Compound  Space group  Method  ρ$_{calc}$ [g/cm³]  Energy relative to competing phases [meV atom⁻¹]  Cohesive energy E$_{c}$ [eV per atom]  DOS(E$_{F}$) [per eV per atom]
GdGa  #63  r2SCAN  7.72  -36  4.13  0.65